Task: estimate the optB88-vdW//rev-vdW-DF2 result for the reaction N(CH3)2* + NH3* → HN(CH3)2* + NH2* on Mo(110) (remark: not checked against measurements).
Answer: reaction energy (each species adsorbed separately) -0.10 eV

Task: estimate the optB88-vdW//rev-vdW-DF2 result for the reaction SiCH3* → CH3* + Si* on Ru(0001) (remark: not checked against measurements).
Answer: reaction energy (each species adsorbed separately) 0.40 eV